First-principles data

## CuNi2O2(BO3) (P2/m)
r2SCAN results
net magnetization: 0.21 μ_B/atom

## Co3GaGe2 (P6/mmm)
r2SCAN results
net magnetization: 0.00 μ_B/atom